Calculated properties

With r²SCAN, we obtain for Ni(Au) in Au4 Ti1 [C2/m] (1 of 24 replaced) a substitution energy of -0.1 eV. Calculations on a sheet of Sb2S3 with PBEsol yield a theoretical band gap of 1.1 eV. Calculations on Ni2 Pt1 Si3 [R3m] with r²SCAN yield a lattice constant a of 3.706 Å, a lattice constant c of 20.54 Å, a density of 8.090 g/cm³, a mean distance to the nearest neighbour of 2.319 Å and a shortest distance between two atoms of 2.236 Å. With r2SCAN+rVV10, we obtain for Pd substituting for Pt in Zr3Pt2AuAl3 [P31m] (1 in 6) a density of states within about 0.4 eV of the Fermi level of 0.482 states/eV per atom. Calculations on Ca4 In1 Sb1 [P4/mmm] with r²SCAN yield a density of states within about 0.4 eV of the Fermi level of 0.334 states/eV per atom. With vdW-DF2, we obtain for Bi substituting for Ti in Ti6O [C2/m] (1 in 24) a density of states within about 0.4 eV of the Fermi level of 1.046 states/eV per atom. With PBEsol, we obtain for Ag1 Cd1 Na1 Se2 [P3m1] a bulk modulus of 34 GPa. Calculations on Sc(Ca) in Ca1 Cu3 S3 [R-3] (1 of 8 replaced) with r2SCAN+SOC (remark: doubtful: it includes the strain energy of another functional's geometry) yield a substitution energy of -0.4 eV. Calculations on Au1 Bi1 O1 S1 [Cmme] with LDA yield a density of states within about 0.4 eV of the Fermi level of 0.058 states/eV per atom. Calculations on Au1 Ga1 Se2 [I-42m] with r2SCAN-L yield an electron effective mass of 0.49 m_e. Calculations on an atomically thin sheet of S1 Te3 Ti2 [Pm] (1 layer thick) with HSE06+D3(BJ) (remark: doubtful: it includes the strain energy of another functional's geometry) yield a formation energy of -0.8 eV/atom. With r2SCAN+D3(BJ), we obtain for Lu(Mg) in Ge1 Mg2 O4 [Fd-3m] (1 of 8 replaced) a substitution energy of 1.0 eV. Calculations on the (100) As1 Se3 Tl1 surface [P2₁] (film thickness 14.3 Å) with HISS yield a theoretical smallest direct gap of 1.689 eV. With r²SCAN, we obtain for neutral Va(Ge) (4-fold site) in Ba2 Ge3 In1 Zn4 [P-4m2] (30 atoms/cell) a mean outward shift of the defect site's first shell of neighbours of 0.107 Å and a largest shift of a host atom of 0.168 Å. Calculations on a neutral Hg-on-Li antisite in LiHg2AlSe4 [I-4] (40-atom cell, from the pure elements) with PET-OMat-S+D3(BJ) (machine-learned potential) yield a formation energy of 2.2 eV. Calculations on Sn(Ga) in Ga1 N1 Ti2 [P6₃/mmc] (1 of 8 replaced) with LDA (remark: doubtful: it includes the strain energy of another functional's geometry) yield a substitution energy of 0.3 eV. Calculations on Ta2MnCuPt12 [I4/mmm] with SevenNet-0 (machine-learned potential) yield a formation energy of -0.5 eV/atom. Calculations on C5 Hf2 Nb2 Ti1 [R3m] with r2SCAN-L yield a density of states within about 0.4 eV of the Fermi level of 0.287 states/eV per atom. Calculations on Ge substituting for P (site 1 of 2) in BaCoP2O7 [P-1] (1 in 12) with HISS (remark: doubtful) yield a theoretical widest gap near the Fermi level of 2.729 eV. With PBEsol, we obtain for Mn1 Ru6 V5 [Cmmm] (remark: not the ground state) a volume of 13 Å³/atom. With r2SCAN+rVV10, we obtain for an atomically thin sheet of Al1 Si1 Te1 [R-3m] (2-layer) an ionization potential of 4.9 eV. With r²SCAN, we obtain for Au1 Nb5 [Cmmm] a lattice constant a of 4.660 Å, a lattice constant b of 13.47 Å, a lattice constant c of 3.390 Å, a density of 10.32 g/cm³, a mean distance to the nearest neighbour of 2.797 Å and a shortest distance between two atoms of 2.770 Å. With BEEF-vdW, we obtain for the (010) surface of Ba2Au2Sn [Immm] (6.4 Å film) an electron affinity of 3.0 eV. With BEEF-vdW, we obtain for Cd4 Hg1 Te5 [I-4m2] (remark: doubtful: it includes the strain energy of another functional's geometry) a formation energy of -0.4 eV/atom.